Computed values

formula	symmetry	case	method	remark	result	experiment
Cd2SiO4	Fddd	-	GGA-PBEsol	-	E_f -1.9 eV/atom	-
VRh	P4/mmm	(110) surface, 21.0 Å film	r2SCAN+rVV10	-	work function 4.7 eV	-
Ir5Ru9	P3m1, No. 156	-	AM05	doubtful: it includes the strain energy of another functional's geometry	E_f 0.0 eV/atom	-
PdNbHf	-	slab cut parallel to the (100) plane, thickness: approx. 8 Å, indexing: ordered cell, substitution: Ag for outermost Pd	HSE	-	calculated band-gap energy 0.0 eV	-
Cu2CaO4	Pmna, No. 53	S_O center (site 1 of 2), substituted fraction x = 1/16	HSE12s	-	calculated width of the largest electronic gap close to EF 2.602 eV; calculated energy gap between occupied and unoccupied states 2.602 eV	-
zinc monoxide (ZnO)	I4/m, No. 87	(110) slab, film thickness 11.6 Å	r²SCAN	-	CBM depth below vacuum 4.2 eV	ZnO (P63mc): electron affinity 4.3 eV (n-type)
Ge8Si5C3	Cm, No. 8	neutral Ge_C center (site 1 of 3), 48-atom supercell, referenced to the pure elements	HSE	doubtful: it includes the strain energy of another functional's geometry	ΔEf -2.0 eV	-
scandium orthoniobate (ScNbO4)	C2/m, No. 12	Fe_Sc center, substituted fraction x = 1/6	PBEsol+DMFT	-	maximum PM-phase persistent d-shell moment 4.707 Bohr magnetons; largest instantaneous d-shell moment m_inst 4.735 Bohr magnetons	-
IrBa3O6	-	slab cut parallel to the (010) plane, thickness: approx. 12 Å, indexing: ordered cell, substitution: S for outermost O	r²SCAN	-	net magnetic moment μ 0.2 μ_B/atom	-
GaZr3Se	Cmcm, No. 63	-	r2SCAN+SOC	-	V/N 21 A^3/atom	-
TaNbPt4	Cmmm	-	r2SCAN-L	-	density of states within about 0.4 eV of the Fermi energy 0.427 states/eV per atom	-
Mn2ZnTe4	I4_1/amd, No. 141	Cd_Zn center, substituted fraction x = 1/4	HSE	-	ΔE_sub 0.1 eV	-
Sn2TiZrS8	P2/m, No. 10	Cl_S center (next to 2 Sn and 1 Ti), substituted fraction x = 1/16	HSE06+D3(BJ)	doubtful: it includes the strain energy of another functional's geometry	ΔE_sub -0.7 eV	-
dinickel germanide (Ni2Ge)	P6_3/mmc, No. 194	-	HSEsol	doubtful: the cells may be in different spin or electronic states, so their differences needn't come from the stated change	density of states within about 0.4 eV of the Fermi energy 0.376 states/eV per atom	-
Fr4Mg2SeS3	Cm	-	PET-MAD-S 1.6 (machine-learned potential)	doubtful: it relaxed to a cell whose proportions differ from the given one's by over 8%	V/N 36 A^3/atom	-
NbTiO4	-	slab cut parallel to the (110) plane, t_film ≈ 7 Å, surface ∥ parent {100}_tet, Se replacing the outermost O	TM	-	work function 5.2 eV	-
Ga3Cu2Sc3	Cmcm, No. 63	Lu_Sc center (next to 4 Cu, 7 Ga and 4 Sc), substituted fraction x = 1/18	HISS	-	density of states within about 0.4 eV of the Fermi energy 0.372 states/eV per atom	-
Bi3Te4	R-3m, No. 166	2D sheet, 1-layer	rev-vdW-DF2	-	energy of cleavage 0.4 J m⁻²	-
Ag4Mg2Sr	I4/mmm, No. 139	(100) slab, film thickness 7.2 Å	GGA-PBEsol	-	work function 4.0 eV	-
InNb3	Pm-3n, No. 223	In-site vanadium, substituted fraction x = 1/8	GGA-PBEsol	-	ΔE_sub -0.3 eV	-
Al2Pd9V	P4/mmm, No. 123	-	r²SCAN	-	density of states within about 0.4 eV of the Fermi energy 0.614 states/eV per atom	-
In5P4Sb	Imm2, No. 44	-	HSE	-	V/N 27 A^3/atom	-
Rh2MnTi	P4/mmm, No. 123	(110) slab, film thickness 8.7 Å	GGA-PBEsol	-	net magnetic moment μ 1.1 μ_B/atom	-
MgSb2F8	-	neutral V_F center (site 3 of 3) in a sheet, 33 atoms per supercell	r2SCAN+D3(BJ)-ATM	doubtful	CBM depth below vacuum 3.6 eV	-